Computed values

Task: estimate the r2SCAN ΔSCF on r2SCAN+rVV10 geometries result for a C atom (in CH3Al; bonded to 3 H and Al) of the adsorbed product of the step AlMe2* → AlMe* + Me* (earlier: AlMe3 monomer dissociates at its bond to Me) on pristine Mo(110) (adsorbed at an areal density of 0.89/nm²) (remark: not checked against measurements; the product may have lower forms).
Answer: initial-state part of the C 1s shift (relative to C bonded to 3 H and Al in gaseous AlMe3, after adding the adsorbate-free surface's work function) 0.83 eV